With r²SCAN+rVV10 and r²SCAN, we obtain for hexagonal Sr3BiN (space group P6_3/mmc, hexagonal) a mean energy of the longitudinal polar phonons of 23 meV.

With r2SCAN, we obtain for monoclinic CaLaGa3OS6 (space group P2_1, monoclinic) (remark: signs depend on the cell's orientation) a piezo constant e34 of -0.05 C/m2 and a piezo constant e36 of 0.12 C/m2.